Computed values

* Hf2VSnS8 (space group P2/m): HSE06+D3(BJ) total magnetic moment per atom 0.1 Bohr magnetons per atom
* C2 Ta1 W1, (11-20)-oriented slab, t ≈ 7 Å, outermost Ta atoms replaced with Ti: GGA-PBEsol total magnetic moment per atom 0.0 Bohr magnetons per atom
* MoCr3Rh4 (space group I4/mmm): WC (remark: not the ground state) total magnetic moment per atom 0.1 Bohr magnetons per atom
* Ag2 Br6 Mn1 Sn1 (space group R-3): DD-r2SCANH total magnetic moment per atom 0.5 Bohr magnetons per atom
* Fe2 Np1 Si2 (space group I4/mmm): N12 total magnetic moment per atom 0.6 Bohr magnetons per atom
* Cr1 Rh3 (space group P63/mmc), (0001) facet, t_film = 4.2 Å: GGA-PBEsol (remark: doubtful) total magnetic moment per atom 0.4 Bohr magnetons per atom
* TiVO4 (space group Imm2), (010) surface, 9.4 Å film: HSE total magnetic moment per atom 0.2 Bohr magnetons per atom
* Mn1 Ni1 Se2 (space group P-3m1), (10-10) facet, t_film = 6.3 Å: HSE (remark: doubtful) total magnetic moment per atom 0.8 Bohr magnetons per atom
* Fe1 Ge1 Mn1 (space group Pmmn), (010) facet, t_film = 5.7 Å: HSE12s total magnetic moment per atom 2.4 Bohr magnetons per atom
* K1 Mn1 O5 Y2 (space group Immm): HISS total magnetic moment per atom 0.4 Bohr magnetons per atom
* Cu4 Mn1 Te4 (space group I-42m): HSE total magnetic moment per atom 0.4 Bohr magnetons per atom
* FePd8 (space group I4/mmm), (110) surface, 11.6 Å film: r2SCAN+rVV10 total magnetic moment per atom 0.7 Bohr magnetons per atom